At the DD-r2SCAN level, interstitial H complexed with substitutional Ti on the Si site in β-trisilicon tetranitride (total magnetization (μB): 1 for q = 0, 0 for q = -1, metastable minimum for q = -1) (remark: a lower electronic state was found) shows a transition level ε(−/0) measured from the VBM of 5.67 eV and a transition level ε(−/0) measured down from the CBM of 1.28 eV. According to DD-RSH-CAM, substitutional Ir on the Ga site in Ga7AlAs8 (space group F-43m) (chemically ordered alloy, 4a site, 4 As neighbors, mean bond length 2.46 Å) (remark: spin-orbit coupling matters here, and is left out; less sure for a partly filled d or f shell; a charge may not be stable) has a transition level ε(+/2+) measured from the VBM of 0.16 eV, a transition level ε(+/2+) measured down from the CBM of 1.55 eV, a transition level ε(2−/−) measured from the VBM of 1.54 eV and a transition level ε(2−/−) measured down from the CBM of 0.17 eV.